trigonal As₂CrTa in P3̄m1, trigonal | optPBE-vdW | formation energy -0.24 eV per atom
rhombohedral S₅SeSn₃ in R3, rhombohedral | optB88-vdW | formation energy -0.44 eV per atom